Computed values

| Compound | Space group | Case | Functional | Remark | Result |
|---|---|---|---|---|---|
| Pb3O4 | Pbam | Co_Pb center (site 1 of 2), sublattice concentration 1/12 | r2SCAN | - | total magnetization of the cell 1 μ_B; largest atomic spin magnetic moment 0.882 μ_B |
| MgZn5O6 | Pm | Cu_Zn center (site 3 of 5), sublattice concentration 1/10 | r2SCAN | - | total magnetization of the cell 1 μ_B; largest atomic spin magnetic moment 0.667 μ_B |
| EuMg2H6 | P4/mmm | Cd_Mg center, sublattice concentration 1/8 | PBEsol | - | total magnetization of the cell 27.96 μ_B; largest atomic spin magnetic moment 6.649 μ_B |
| GaI2 | C2/m | neutral V_Ga center, supercell size: 24 atoms | HSE06+D3(BJ) | doubtful | total magnetization of the cell 1 μ_B |
| delafossite AgInO2 | R-3m | Fe substituting for In, 14.3% Fe | TPSS | - | total magnetization of the cell 2.916 μ_B; largest atomic spin magnetic moment 2.530 μ_B |
| ilmenite-type ZnTiO3 | R-3 | Re substituting for Zn, 1 in 8 | r2SCAN | - | total magnetization of the cell 1 μ_B |
| wurtzite AlN | P63mc | Ge substituting for N, 1 in 24 | LDA | - | total magnetization of the cell 1 μ_B; largest atomic spin magnetic moment 0.501 μ_B |
| corundum-type In2O3 | R-3c | Re_In center, sublattice concentration 1/16 | r2SCAN | doubtful: the moment doesn't fit the electron count, so bands are partly filled on this k-mesh | total magnetization of the cell 2.97 μ_B; largest atomic spin magnetic moment 1.748 μ_B |
| CsSrN9 | C2/c | neutral N vacancy (site 3 of 5), 44-atom cell | r2SCAN+D3(BJ) | - | total magnetization of the cell 1 μ_B; largest atomic spin magnetic moment 0.171 μ_B |
| Ga5Al3P3As5 | P3m1 | neutral Al-on-P antisite (site 2 of 3), 48-atom cell | LDA | - | total magnetization of the cell 0.000 μ_B; largest atomic spin magnetic moment 0.000 μ_B |
| MnSe | I-4m2 | Fe_Mn center, sublattice concentration 1/16 | PBEsol | - | total magnetization of the cell 1 μ_B; largest atomic spin magnetic moment 4.009 μ_B |
| Mn2CoAl | F-43m | Ga substituting for Mn (next to 4 Co and 4 Mn), 1 in 16 | PBEsol | doubtful | total magnetization of the cell 12 μ_B; largest atomic spin magnetic moment 2.409 μ_B |
| Li2B4O7 | I41cd | As substituting for O (site 3 of 4), 1 in 28 | r2SCAN+rVV10 | - | total magnetization of the cell 1 μ_B; largest atomic spin magnetic moment 0.254 μ_B |
| In3Al2PSb4 | R3m | Sn_Sb center (site 2 of 4), sublattice concentration 1/16 | vdW-DF2 | doubtful: the moment doesn't fit the electron count, so bands are partly filled on this k-mesh | total magnetization of the cell 0.612 μ_B; largest atomic spin magnetic moment 0.098 μ_B |
| Ba3SiO5 | I4/mcm | Ag_Si center, sublattice concentration 1/4 | r2SCAN | - | total magnetization of the cell 1 μ_B; largest atomic spin magnetic moment 0.239 μ_B |
| Na3InCl6 | R-3 | Te_Cl center, sublattice concentration 1/18 | PBEsol | - | total magnetization of the cell 1 μ_B; largest atomic spin magnetic moment 0.365 μ_B |